r2SCAN gives OZr4 [Cmce] a shear modulus of elasticity of 58.7 GPa, a modulus of elasticity in tension of 152 GPa, a lateral contraction ratio ν of 0.30, a theoretical density of 6.59 g/cm3, a K of 123 GPa and an elastic anisotropy (universal index) of 0.52.
r2SCAN gives CaNiSn3 [Cmmm] a shear modulus of elasticity of 34.8 GPa, a modulus of elasticity in tension of 89.0 GPa, a lateral contraction ratio ν of 0.28, a theoretical density of 6.31 g/cm3, a K of 65.1 GPa and an elastic anisotropy (universal index) of 0.52.
r2SCAN gives EuPdIn4 [Cmcm] a shear modulus of elasticity of 28.8 GPa, a modulus of elasticity in tension of 74.6 GPa, a lateral contraction ratio ν of 0.30, a theoretical density of 8.30 g/cm3, a K of 60.5 GPa and an elastic anisotropy (universal index) of 0.67.
r2SCAN predicts that IrVO5 [C2/c] has a shear modulus of elasticity of 46.5 GPa, a modulus of elasticity in tension of 113 GPa, a lateral contraction ratio ν of 0.21, a theoretical density of 5.85 g/cm3, a K of 34.6 GPa and an elastic anisotropy (universal index) of 6.3.
r2SCAN gives SrAgAu [C2/m] a shear modulus of elasticity of 20.2 GPa, a modulus of elasticity in tension of 53.9 GPa, a lateral contraction ratio ν of 0.34, a theoretical density of 8.70 g/cm3, a K of 53.7 GPa and an elastic anisotropy (universal index) of 0.56.
r2SCAN predicts that N3OSc4 [Pm-3m] has a shear modulus of elasticity of 164 GPa, a modulus of elasticity in tension of 391 GPa, a lateral contraction ratio ν of 0.19, a theoretical density of 4.40 g/cm3, a K of 211 GPa and an elastic anisotropy (universal index) of 0.00.
r2SCAN gives Ni3IrSi2 [Pmc21] a shear modulus of elasticity of 76.7 GPa, a modulus of elasticity in tension of 208 GPa, a lateral contraction ratio ν of 0.36, a theoretical density of 10.2 g/cm3, a K of 237 GPa and an elastic anisotropy (universal index) of 0.71.
r2SCAN gives AgGa2Mg3 [P4/mmm] a shear modulus of elasticity of 19.9 GPa, a modulus of elasticity in tension of 53.7 GPa, a lateral contraction ratio ν of 0.35, a theoretical density of 4.80 g/cm3, a K of 58.8 GPa and an elastic anisotropy (universal index) of 1.8.
r2SCAN gives Hf4PtRh5 [C2/m] a shear modulus of elasticity of 74.8 GPa, a modulus of elasticity in tension of 200 GPa, a lateral contraction ratio ν of 0.34, a theoretical density of 14.3 g/cm3, a K of 207 GPa and an elastic anisotropy (universal index) of 0.19.
r2SCAN predicts that MgPd8 [I4/mmm] has a shear modulus of elasticity of 52.6 GPa, a modulus of elasticity in tension of 143 GPa, a lateral contraction ratio ν of 0.36, a theoretical density of 10.8 g/cm3, a K of 168 GPa and an elastic anisotropy (universal index) of 1.4.
r2SCAN predicts that BeLiSb [P63mc] has a shear modulus of elasticity of 50.6 GPa, a modulus of elasticity in tension of 118 GPa, a lateral contraction ratio ν of 0.16, a theoretical density of 4.50 g/cm3, a K of 58.1 GPa and an elastic anisotropy (universal index) of 0.04.
r2SCAN predicts that Sr2Pt2Ag [Immm] has a shear modulus of elasticity of 27.9 GPa, a modulus of elasticity in tension of 74.5 GPa, a lateral contraction ratio ν of 0.33, a theoretical density of 9.31 g/cm3, a K of 73.7 GPa and an elastic anisotropy (universal index) of 0.61.
r2SCAN gives GdLu3S6 [P21/m] a shear modulus of elasticity of 39.4 GPa, a modulus of elasticity in tension of 101 GPa, a lateral contraction ratio ν of 0.29, a theoretical density of 6.54 g/cm3, a K of 79.4 GPa and an elastic anisotropy (universal index) of 0.29.
r2SCAN+rVV10 gives C10H8BiCl3N2 [P-1] a shear modulus of elasticity of 8.5 GPa, a modulus of elasticity in tension of 22.2 GPa, a lateral contraction ratio ν of 0.31, a theoretical density of 2.51 g/cm3, a K of 13.4 GPa and an elastic anisotropy (universal index) of 18.
r2SCAN predicts that Au4YZn2 [I4/mmm] has a shear modulus of elasticity of 24.8 GPa, a modulus of elasticity in tension of 69.9 GPa, a lateral contraction ratio ν of 0.41, a theoretical density of 13.2 g/cm3, a K of 125 GPa and an elastic anisotropy (universal index) of 1.5.
r2SCAN predicts that HfPt5Zn2 [I4/mmm] has a shear modulus of elasticity of 85.8 GPa, a modulus of elasticity in tension of 228 GPa, a lateral contraction ratio ν of 0.33, a theoretical density of 17.6 g/cm3, a K of 219 GPa and an elastic anisotropy (universal index) of 0.64.
r2SCAN+rVV10 gives Mg(OTf)2 [R-3] a shear modulus of elasticity of 14.1 GPa, a modulus of elasticity in tension of 33.2 GPa, a lateral contraction ratio ν of 0.18, a theoretical density of 2.50 g/cm3, a K of 16.8 GPa and an elastic anisotropy (universal index) of 0.68.
In the lab, AlF5Mn (Ama2) shows a density of 3.52 g/cm³ (pycnometry). r2SCAN+U gives AlF5Mn [C2/c] a shear modulus of elasticity of 42.2 GPa, a modulus of elasticity in tension of 108 GPa, a lateral contraction ratio ν of 0.28, a theoretical density of 3.50 g/cm3, a K of 76.3 GPa and an elastic anisotropy (universal index) of 3.0.
r2SCAN+rVV10 gives NaCaBr3 [R-3] a shear modulus of elasticity of 8.8 GPa, a modulus of elasticity in tension of 23.5 GPa, a lateral contraction ratio ν of 0.33, a theoretical density of 3.30 g/cm3, a K of 23.5 GPa and an elastic anisotropy (universal index) of 0.16.
r2SCAN predicts that Ge3PdPt4Sr2 [P-4m2] has a shear modulus of elasticity of 16.2 GPa, a modulus of elasticity in tension of 46.3 GPa, a lateral contraction ratio ν of 0.43, a theoretical density of 10.8 g/cm3, a K of 107 GPa and an elastic anisotropy (universal index) of 2.9.
r2SCAN predicts that MgPd2Sn2 [Pmmn] has a shear modulus of elasticity of 36.9 GPa, a modulus of elasticity in tension of 98.4 GPa, a lateral contraction ratio ν of 0.33, a theoretical density of 8.01 g/cm3, a K of 98.6 GPa and an elastic anisotropy (universal index) of 0.27.
r2SCAN gives AuY2Zn [P4/mmm] a shear modulus of elasticity of 38.1 GPa, a modulus of elasticity in tension of 98.8 GPa, a lateral contraction ratio ν of 0.30, a theoretical density of 8.01 g/cm3, a K of 80.5 GPa and an elastic anisotropy (universal index) of 0.17.
r2SCAN gives As2GaNb5 [I4/mcm] a shear modulus of elasticity of 104 GPa, a modulus of elasticity in tension of 264 GPa, a lateral contraction ratio ν of 0.27, a theoretical density of 8.58 g/cm3, a K of 190 GPa and an elastic anisotropy (universal index) of 0.07.
r2SCAN gives Na5CoH8 [Cmmm] a shear modulus of elasticity of 17.8 GPa, a modulus of elasticity in tension of 42.8 GPa, a lateral contraction ratio ν of 0.21, a theoretical density of 1.67 g/cm3, a K of 24.1 GPa and an elastic anisotropy (universal index) of 0.12.